## cesium sodium thorium telluride (CsNaThTe3) [Cmcm, No. 63]
r2SCAN results
formation energy from the elements: -1.39 eV atom⁻¹